Simulation summary

Crystal & Space group & Method & Excess of the least direct gap over the band gap by DD-r2SCANH [eV] \\
\hline
ordered ZnSe$_{0.25}$S$_{0.75}$ & I$\bar{4}$2m, #121 & DD-r2SCANH with spin-orbit coupling & 0.00 \\
GeO$_5$Y$_2$ & C2/c, #15 & DD-r2SCANH with spin-orbit coupling & 0.00 \\
BaGa$_4$O$_7$ & C2/c, #15 & DD-r2SCANH with spin-orbit coupling & 0.00 \\
In$_2$O$_5$Zn$_2$ & R3m, #160 & DD-r2SCANH with spin-orbit coupling & 0.00 \\
Cd$_3$O$_2$S & Cc, #9 & DD-r2SCANH with spin-orbit coupling & 0.00 \\
ordered ZnSe$_{0.8}$S$_{0.2}$ & R3m, #160 & DD-r2SCANH with spin-orbit coupling & 0.00 \\
LuO$_4$Y & Cm, #8 & DD-r2SCANH with spin-orbit coupling & 0.15 \\
Zn2OS & I-42d & DD-r2SCANH with spin-orbit coupling & 0.00 \\